an isolated Al adatom on strained W(110) (in-plane εxx = εyy = −1.5%) was studied in PBEsol (remark: the same calculation in r2SCAN+rVV10 missed its lab check on metal adatoms), where its adatom adsorption energy E_ads (gas-phase atom as zero, negative if bound) equals -4.219 eV.

an individual Co adatom on Cu(111) in the presence of 0.25 ML of coadsorbed N was studied in r2SCAN+rVV10 (remark: this method missed its lab check on metal adatoms; the adatom is metastable, as it's lower once it enters or rearranges the surface; functionals disagree on its spin; the added element's arrangement is assumed), where its adatom adsorption energy E_ads (gas-phase atom as zero, negative if bound) equals -5.219 eV.

an individual Fe atom on an uncovered GaN(10-10) substrate was studied in PBEsol (remark: the same calculation in r2SCAN+rVV10 missed its lab check on metal adatoms; the adatom is metastable, as it's lower once it enters or rearranges the surface), where its adatom adsorption energy E_ads (gas-phase atom as zero, negative if bound) equals -2.845 eV.

a single Ni adatom on monolayer WS2 was studied in r2SCAN+rVV10 (remark: this method missed its lab check on metal adatoms), where its adatom adsorption energy E_ads (gas-phase atom as zero, negative if bound) equals -2.991 eV.

Within rev-vdW-DF2, an individual Fe atom on an uncovered InP(110) substrate (remark: the same calculation in r2SCAN+rVV10 missed its lab check on metal adatoms; the adatom is metastable, as it's lower once it enters or rearranges the surface; it lies within the top layers, so is no ordinary adatom; functionals disagree on its spin) is found to have an adatom adsorption energy E_ads (gas-phase atom as zero, negative if bound) of -2.977 eV.

Within RPBE, a single Ge atom adsorbed on Ag(100) (remark: not checked against measurements) is found to have an adatom adsorption energy E_ads (gas-phase atom as zero, negative if bound) of -3.010 eV.

a single Rh atom adsorbed on Ni(100) was studied in RPBE (remark: the same calculation in r2SCAN+rVV10 missed its lab check on metal adatoms), where its adatom adsorption energy E_ads (gas-phase atom as zero, negative if bound) equals -4.238 eV.

Within rev-vdW-DF2, an individual Bi atom on an uncovered TaC(100) substrate (remark: the same calculation in r2SCAN+rVV10 missed its lab check on metal adatoms) is found to have an adatom adsorption energy E_ads (gas-phase atom as zero, negative if bound) of -3.043 eV.

a single Ge adatom on bare WC(0001), ending in W was studied in RPBE (remark: not checked against measurements), where its adatom adsorption energy E_ads (gas-phase atom as zero, negative if bound) equals -3.963 eV.

a single S atom adsorbed on monolayer 1T-PtSe2 was studied in rev-vdW-DF2 (remark: not checked against measurements), where its adatom adsorption energy E_ads (gas-phase atom as zero, negative if bound) equals -2.188 eV.

a single N adatom on bare RuO2(110) was studied in RPBE (remark: not checked against measurements; the adatom is metastable, as it's lower once it enters or rearranges the surface; the slab's magnetism may be an artefact), where its adatom adsorption energy E_ads (gas-phase atom as zero, negative if bound) equals -3.804 eV.

Within r2SCAN+rVV10, Al/Ta(110) (single adatom, 1.5% biaxial tensile strain) (remark: this method missed its lab check on metal adatoms) is found to have an adatom adsorption energy E_ads (gas-phase atom as zero, negative if bound) of -4.050 eV.

a single In adatom on Rh(100) was studied in r2SCAN+rVV10 (remark: this method missed its lab check on metal adatoms; the program warned about an electronic state), where its adatom adsorption energy E_ads (gas-phase atom as zero, negative if bound) equals -4.296 eV.

a single Sn atom adsorbed on Ir(111) was studied in PBEsol (remark: the same calculation in r2SCAN+rVV10 missed its lab check on metal adatoms), where its adatom adsorption energy E_ads (gas-phase atom as zero, negative if bound) equals -4.971 eV.

Within r2SCAN+rVV10, a single Mo adatom on Al(111) under 1.5% of biaxial tension (remark: this method missed its lab check on metal adatoms; functionals disagree on its spin) is found to have an adatom adsorption energy E_ads (gas-phase atom as zero, negative if bound) of -2.634 eV.

Within RPBE, a single V adatom on the adsorbate-free Ti-terminated TiN(111) face (remark: the same calculation in r2SCAN+rVV10 missed its lab check on metal adatoms; the program warned about an electronic state; the slab's magnetism may be an artefact) is found to have an adatom adsorption energy E_ads (gas-phase atom as zero, negative if bound) of -3.980 eV.

Within r2SCAN+rVV10, an isolated Mn atom on F–Si(111) with one F bonded to every outermost Si atom (remark: this method missed its lab check on metal adatoms; functionals disagree on its spin; an idealized termination) is found to have an adatom adsorption energy E_ads (gas-phase atom as zero, negative if bound) of -1.063 eV.

a single Au adatom on bare CoSi2(111), ending in a Si-Co-Si trilayer was studied in rev-vdW-DF2 (remark: the same calculation in r2SCAN+rVV10 missed its lab check on metal adatoms), where its adatom adsorption energy E_ads (gas-phase atom as zero, negative if bound) equals -3.611 eV.

Within RPBE, an isolated W adatom on strained Pt(111) (in-plane εxx = εyy = −1.5%) (remark: the same calculation in r2SCAN+rVV10 missed its lab check on metal adatoms) is found to have an adatom adsorption energy E_ads (gas-phase atom as zero, negative if bound) of -5.568 eV.

Within PBEsol, the Fe monomer on monolayer MoTe2 (remark: the same calculation in r2SCAN+rVV10 missed its lab check on metal adatoms) is found to have an adatom adsorption energy E_ads (gas-phase atom as zero, negative if bound) of -2.385 eV.

Within PBEsol, a single Cl adatom on bare rutile TiO2(110) (remark: not checked against measurements; depends on the slab's thickness) is found to have an adatom adsorption energy E_ads (gas-phase atom as zero, negative if bound) of -1.088 eV.

Within r2SCAN+rVV10, a single V atom adsorbed on monolayer 1T-HfS2 (remark: this method missed its lab check on metal adatoms; relaxed in another spin state, of nearly the same energy; may depend on the cell and k-mesh) is found to have an adatom adsorption energy E_ads (gas-phase atom as zero, negative if bound) of -3.364 eV.

Pt/Ti(0001) (single adatom, 1.5% biaxial tensile strain) was studied in r2SCAN+rVV10 (remark: this method missed its lab check on metal adatoms), where its adatom adsorption energy E_ads (gas-phase atom as zero, negative if bound) equals -7.203 eV.

Within RPBE, a single W atom adsorbed on Hf(0001) (remark: the same calculation in r2SCAN+rVV10 missed its lab check on metal adatoms; the program warned about an electronic state; functionals disagree on its spin; the slab's magnetism may be an artefact) is found to have an adatom adsorption energy E_ads (gas-phase atom as zero, negative if bound) of -4.905 eV.

an isolated W adatom on strained Mo(110) (in-plane εxx = εyy = −3%) was studied in r2SCAN+rVV10 (remark: this method missed its lab check on metal adatoms), where its adatom adsorption energy E_ads (gas-phase atom as zero, negative if bound) equals -6.364 eV.

Within r2SCAN+rVV10, an isolated Ta adatom on graphene under 3% biaxial tensile strain (remark: this method missed its lab check on metal adatoms) is found to have an adatom adsorption energy E_ads (gas-phase atom as zero, negative if bound) of -2.101 eV.

Within rev-vdW-DF2, an isolated Zr atom adsorbed on the bare Ta termination of θ-TaN(0001) (remark: the same calculation in r2SCAN+rVV10 missed its lab check on metal adatoms) is found to have an adatom adsorption energy E_ads (gas-phase atom as zero, negative if bound) of -6.253 eV.

an individual P atom on an uncovered AlN(10-10) substrate was studied in PBEsol (remark: not checked against measurements), where its adatom adsorption energy E_ads (gas-phase atom as zero, negative if bound) equals -3.091 eV.

Within r2SCAN+rVV10, Al/Au(111) (single adatom, 3% biaxial tensile strain) (remark: this method missed its lab check on metal adatoms; the adatom is metastable, as it's lower once it enters or rearranges the surface) is found to have an adatom adsorption energy E_ads (gas-phase atom as zero, negative if bound) of -3.909 eV.

a single Mn atom adsorbed on monolayer 1T-HfSe2 was studied in r2SCAN+rVV10 (remark: this method missed its lab check on metal adatoms; may depend on the cell and k-mesh), where its adatom adsorption energy E_ads (gas-phase atom as zero, negative if bound) equals -2.178 eV.

an individual Cr atom on an uncovered MgO(100) substrate was studied in r2SCAN+rVV10 (remark: this method missed its lab check on metal adatoms), where its adatom adsorption energy E_ads (gas-phase atom as zero, negative if bound) equals -0.697 eV.

one oxygen atom adsorbed on the bare (001) face of β-phase Mo2N was studied in RPBE (remark: not checked against measurements), where its adatom adsorption energy E_ads (gas-phase atom as zero, negative if bound) equals -5.671 eV.